When a Cl atom (in ClOP; bonded to P) of the adsorbed product of the step O-H* + O-POCl2* → (O)2POCl* + HCl (earlier: POCl3 binds at O-H and loses Cl as HCl) on amorphous SiO2 surface at a coverage of 4.1 OH per nm² (coverage 0.69 per nm²) is calculated with r2SCAN ΔSCF on r2SCAN+rVV10 geometries (remark: its lab check passed, but had no case like this; one small patch, and a learned potential made the glass; the surface is metastable, as it has a lower form; the product may have lower forms), the core-level Cl 2p3/2 binding energy (from the vacuum level of the adsorbate-free surface, calibrated to one measured line) is 206.63 eV. We ran DD-r2SCAN on the Sr_Hf–V_O complex in monoclinic hafnia (P2_1/c) (on the O site with 3 Hf neighbours at a mean 2.08 Å, net spin 1 μB at charge -1 and 0 μB at charge -2) (remark: the host also self-traps holes; such values missed their lab check) and found that its emission width at 0 K (hole capture at charge -2) is 0.49 eV.